First-principles data

| Compound | Symmetry | Functional | Mean distance from the As site to its 6 nearest neighbours [Å] |
|---|---|---|---|
| monoclinic As2Sb2SeTe5 | Pm, #6 | PBE | 2.916 |
| monoclinic SrBaAs4O12 | P2/m, #10 | PBEsol | 1.859 |
| Sb5As3 | Cm | PBE | 3.105 |
| monoclinic CuAsCl4 | C2/m, #12 | PBE+D3(BJ) | 2.524 |
| monoclinic GaAsS2Se2 | Pm, #6 | PBE+D3(BJ) | 2.512 |